| formula | space group | system | functional | remark | result |
|---|---|---|---|---|---|
| Ge dangling bond (backed by three Si) with N in place of the Ge near the interface of SiO2 on relaxed Si0.75Ge0.25(001) | - | Si0.75Ge0.25 side of interface 2, d = 0.6 Å | HSE06 | one site in one model | total spin magnetisation in charge state 0 0.00 μB; distance from the N atom to its nearest bonded neighbor, Si, in the 0 charge state 1.759 Å; intrinsic atomic orbital (IAO) partial charge of N in charge state 0 -1.00 e |
| α-cristobalite SiO2(101) surface with 4.9 single silanol groups/nm² | - | reaction O-H* + SiCl4 + MeNH2 → O-SiCl3* + MeNH2·HCl (first ligand exchange), 1.63 nm² supercell | r²SCAN+rVV10 | - | zero-point vibrational energy (ZPVE) correction to the barrier from the adsorbed state 0.00 eV; ZPE(TS) − ZPE(separated reactants) 0.10 eV; zero-point correction to the co-adsorption energy of both molecules before reaction 0.10 eV; zero-point energy correction to the reaction energy (separated reactants to separated products) -0.02 eV |
| perovskite SrZrO3 with 2 Sc substituting for Zr and 1 O vacancy per 8 formula units | - | lowest-energy configuration found, zero stress, space group Pm, pseudocubic axes a ≤ b ≤ c, single-domain response at 0 K and constant strain | PBEsol | not checked against measurements; the cell is polar, so this may be a frozen ferroelectric's response | secant permittivity along a between ±1 MV/cm 34.8; change in a-axis polarization from 0 to 1 MV/cm 3.00 μC/cm²; capacitive energy density at an a-axis electric field of 1 MV/cm 1.49 J/cm³ |
| interstitial H in amorphous In-Ga-Sn oxide (In:Ga:Sn = 4:1:1) | - | 155-atom sample no. 5 | r²SCAN + transition-state theory | a learned potential made the glass; the activation energy is too high, to judge by measurements on In-Ga-Zn oxides | common logarithm of the defect's diffusion coefficient in cm² s⁻¹, charge state +1, 100 °C -20.3; common logarithm of the defect's diffusion coefficient in cm² s⁻¹, charge state +1, 200 °C -16.3; common logarithm of the defect's diffusion coefficient in cm² s⁻¹, charge state +1, 300 °C -13.6; common logarithm of the defect's diffusion coefficient in cm² s⁻¹, charge state +1, 400 °C -11.7 |
| wurtzite GaN | P63mc | F on N's site next to Mn on Ga's site, charge +2, spin 2, about Cs symmetry, nucleus: F with 3 Ga at 2.17 to 2.22 Å and 1 Mn at 2.29 Å, part of the defect, 2.29 Å from the atom with the most spin | r²SCAN on HSE06 geometries | in a test radical the isotropic part was over 25% off the all-electron value | ¹⁹F isotropic hyperfine interaction A_iso 89.7 MHz; anisotropic ¹⁹F hyperfine constant b (A∥ = a + 2b) 14.9 MHz |
| hexagonal La2O3 | P-3m1 | N on O's site, net spin 2 μB at charge +3 and 1 μB at charge +2 | HISS | one charge is never the lowest (negative U); the host also self-traps holes; such values missed their lab check | vertical PL energy, valence band hole captured by the defect at q = +2 0.63 eV; vertical optical transition energy for hole ionization at q = +3 3.46 eV |
| P in place of Mo at the coincidence heterointerface of tetragonal MoSi2(110) and Si-terminated zinc-blende (3C) SiC(111) | - | substitutional on Mo (1.1 Å from the interface plane, one solute per 0.71 nm²), 4:9 commensurate cells, misorientation 0.1°, SiC strains -2% and -2.3% | r2SCAN | not checked against measurements; an idealized interface, with no sites tried inside the SiC | segregation energy E_seg (zero: solute substituting in bulk MoSi2, negative: bound) -2.83 eV |
| aqueous cleavage of the Si-Ge bond of SiH2-Ge on an edge of a ten-atom cage cut from silicon and capped with H, as on a (100) face, with Si elsewhere (a cluster model of SiGe) by OH⁻ | - | 3 extra explicit H2O, [etchant] = 1 M, direct route, no adduct | ωB97M-V/SMD//B3LYP-D4 | this method missed its lab check | ΔE_elec of the reactant complex vs. separated reactants -27.2 kJ mol⁻¹; electronic energy of the first transition state relative to the separated reactants (Si-O forms, Si-Ge breaks and H transfer) -5.5 kJ/mol; ΔE_elec of the intermediate (bond ruptured, new substituent on the central atom) relative to infinitely separated reactants -71.9 kJ mol⁻¹; ΔE(TS2, H transfer) relative to separated reactants -34.6 kJ mol⁻¹; Eel(product complex) − Eel(separated reactants) -98.6 kJ mol⁻¹ |
| the reaction ScBr3* → ScBr2* + Br* on Al/Sc-terminated Al3Sc(111) precovered with 10.3 Sc per nm² | - | 1.16 nm² cell | harmonic transition-state theory on optB88-vdW//rev-vdW-DF2 | the same calculation in rev-vdW-DF2 missed its lab check on clean surfaces' barriers; an adsorbed state may be short-lived; it may split as it lands; may be too fast, as any rise to the separated fragments isn't counted | log10(kf/s⁻¹) at 200 °C 9.6; log10(kf/s⁻¹) at 300 °C 10.1; log10(kf/s⁻¹) at 400 °C 10.5 |
| outward diffusion of O at the Pd(111) surface | - | the most weakly bound atom of an adsorbed layer of 10.1 O atoms/nm² (6 per cell), with the others left on the surface, from its most stable site up to 2.15 Å deep to that on the surface | RPBE + harmonic transition-state theory on rescaled rev-vdW-DF2 geometries and vibrations | not checked against measurements; a host atom moved far off its site; metastable, as a structure with a displaced host atom lies lower; the highest saddle may be that of a move along the surface; rough, as the saddle is mainly a motion of other atoms; the saddle leads to a state with another adatom moved | log₁₀ rate constant (s⁻¹) at 200 °C 6.7; log₁₀ rate constant (s⁻¹) at 300 °C 7.9; log₁₀ rate constant (s⁻¹) at 400 °C 8.7 |
| hydroxylated monoclinic ZrO2 (001) slab, 7.5 bridging OH per nm², 1.9 OH per nm² replaced by F | - | 1.07 nm² surface cell | r²SCAN+rVV10 | - | mean QTAIM (Bader) atomic charge in the starting surface, surface Zr subsequently bonded to 1 added F 2.66 e; ⟨q_Bader⟩ after modification, surface Zr coordinated by 1 added F 2.68 e; average initial length of the Zr–O back bonds left unbroken by the modification, for surface Zr atoms that bond to 1 added F 2.139 Å; mean bond distance from surface Zr carrying 1 added F to its back-bonded O neighbours, intact bonds, after modification 2.133 Å |
| reaction Ni(CH2CHCH2)(Cp)* → Ni(CH2CHCH2)* + (Cp)* on Ni/Si-terminated NiSi(111) precovered with 1.7 CH2CHCH2 per nm² | - | surface cell area 1.16 nm² | harmonic transition-state theory on optB88-vdW//rev-vdW-DF2 | the same calculation in rev-vdW-DF2 missed its lab check on clean surfaces' barriers; no saddle, and the path may rise further; may be too fast, as any rise to the separated fragments isn't counted | log10(kf/s⁻¹) at 200 °C 8.6; log10(kf/s⁻¹) at 300 °C 9.1; log10(kf/s⁻¹) at 400 °C 9.5; log₁₀ of the reaction probability per gas-surface collision at 300 °C, without blocking by the layer 0.0 |
| thermal Ni(tmeda)Cl2/(CH3)2NNH2 ALD process for Ni on Ni(111) | - | doses: 10 Pa for 2 s then 100 Pa for 10 s, with 5 s purges, tmeda: tetramethylethylenediamine | a mean-field microkinetic model on r²SCAN+rVV10//rev-vdW-DF2 (worse than guessing on published processes) | this model missed its lab check; the model has no sink for the precursor's carbon, so any that stays limits growth; the precursor may be bound too weakly, as this method favours another spin; no growth of Ni, with solid C favoured; that may be false, as this functional puts deposition too far uphill | net Ni GPC at 100 °C 0.00 atoms/nm²; net Ni GPC at 200 °C 0.00 atoms/nm²; net Ni GPC at 300 °C 0.00 atoms/nm²; net Ni GPC at 400 °C 0.00 atoms/nm² |
| six-coordinate site of α-AlF3(01-12) | - | ligand transfer F* + HI → I* + HF, which hands I to a top Al atom (originally bonded to 6 F), 1.92 nm² surface cell | r²SCAN+rVV10 | not checked against measurements | adsorption energy of the reactant in the initial state, negative when bound -0.84 eV; E_rxn, isolated reactants to isolated products 0.51 eV; energy of the adsorbed products relative to the separated reactants, before desorption -1.11 eV; reaction energy of the product desorption step 1.62 eV |
| InGaZnO4 | P2/m | W on In's site next to interstitial O, with its cations ordered, on the In site with 6 O neighbours at a mean 2.19 Å, net spin 0 μB at charge +3 and 1 μB at charge +2, in a metastable form at charge +3 | HISS | a lower electronic state was found; one charge is never the lowest (negative U); the carrier changes its orbital on the way; such barriers missed their lab check, and real ones can be far lower | classical barrier to hole trapping by the defect in charge state +2, from configuration-coordinate curves 0.22 eV |
| Si-O bond breaking by H2PO4⁻ in the water-solvated Si(OSiH3)(CH3)2-OSiH3 cluster model of a low-permittivity organosilicate | - | 3 added explicit waters, c(etchant) = 1 mol/L, along the associative path | ωB97M-V/C-PCM//B3LYP-D4 | this method missed its lab check | G(reactant complex) − G(separated reactants) at 25 °C 32.3 kJ mol⁻¹; free energy of the adduct intermediate relative to the isolated reactants at 25 °C 77.6 kJ mol⁻¹; relative Gibbs energy of TS2 (Si-O cleavage and H transfer, 25 °C, separated reactants = 0) 77.9 kJ mol⁻¹; Gibbs free energy change from the separated reactants to the product complex at 25 °C 22.1 kJ mol⁻¹ |
| Pt | Fm-3m, cubic | isolated 0.68 nm thick (111) slab, 3 atomic planes, ordered array of 7.5 Cl adatoms per nm² on the upper surface | RPBE on rescaled PBEsol geometries | - | Fermi-level DOS normalized per conductor atom 1.78 states/(eV atom) |
| bare Ru(0001) slab | - | surface Ru atom (bonded to 9 Ru, and to I of the adsorbate; level with the adsorbate-free surface's top heavy atom; one of 8 alike) beside intact adsorbed TiI4, coverage = 0.99/nm2 | RPBE ΔSCF on r²SCAN+rVV10 geometries | its lab check passed, but had no case like this; partly dissociated, with a bond stretched by over 18%; at best metastable, as a reacted form is lower | Ru 3d5/2 BE (vs. EF, one-point calibration to experiment) 279.66 eV; XPS chemical shift of Ru 3d5/2 from the substrate component -0.34 eV |
| amorphous InGaO_x (In/Ga = 1/5) | - | Ga atom (neighbours O at 1.76, 1.82, 1.85 and 1.88 Å; nearest metal Ga at 3.05 Å; 2.88 Å from the defect) at an O vacancy (charge +2; the missing O was bonded to 2 Ga; nearest metals Ga at 2.7 Å, Ga at 2.7 Å, Ga at 2.9 Å, Ga at 2.9 Å and Ga at 3.4 Å) | LAK ΔSCF on r²SCAN geometries | not checked against measurements; a learned potential made the glass; includes a lasting rearrangement of the glass; without the cell's charged background, about 0.2 eV higher per unit of positive charge | gallium 2p core-level binding energy minus its mean value in the film without defects -0.51 eV |
| diffusion of the pair of substitutional S and a vacancy on Si sites along the Σ11 (113)[1-10] symmetric tilt grain boundary in fluorite CoSi2 | - | - | PBEsol | not checked against measurements; a lower path may exist | migration barrier Em, [1-10] direction 1.76 eV; migration barrier Em, [33-2] direction 2.45 eV; lowest-direction migration energy relative to bulk -0.11 eV; migration barrier in the easiest direction minus the bulk's, plus the segregation energy -1.73 eV |
| ZrSiO4 | I41/amd | F on O's site next to a vacancy of O, in the lowest form on its migration path | HSE06 | a rival form or path lies close; not checked against measurements | relaxation volume for q = +1, EF at the VBM -2.6 Å3; defect relaxation volume in charge state +1 at EF = E_CBM 1.8 Å3 |
| HfZrO4 | Pc | N on O's site next to W on Hf's site, an ordered alloy, in its lowest form at each charge | r2SCAN | the supercell may bias an open shell's anisotropy; not checked against measurements | biaxial strain coefficient of the formation energy, (001) plane, tensile strain positive, charge state q = 0 -40 meV/%; strain coefficient of the formation energy for uniaxial stress along [100], tension positive, charge state q = 0 -54 meV/% |
| RuCp2 adsorbed on bare tetragonal SrTiO3(001), TiO2-ended | - | molecularly adsorbed at 0.83 per nm² | r²SCAN+rVV10 | the real surface's reconstruction is left out | net charge of the adsorbed species by Bader partitioning 0.02 e; adsorbate-induced shift of the vacuum level -0.33 eV |
| the reaction N2H4* → 2 NH2* on Mo(110) precovered with 4.5 N(CH3)2 per nm² | - | 1.12 nm² cell | rev-vdW-DF2 | this method missed its lab check on clean surfaces' barriers; the barrier may be too high, as the path starts above the reactants' lowest state; the layer rearranges into a higher form than its reference, and a lower one may exist | ETS(covered) − ETS(clean), both relative to the gas phase 1.59 eV |